Within PBE, the (11-20) face of BAlSb2 [R3m] (t_film = 8.1 Å) is found to have an average nearest-neighbor distance of 2.375 Å, a z_max − z_min of the slab's atomic positions of 7.248 Å and a smallest interatomic separation of 2.267 Å.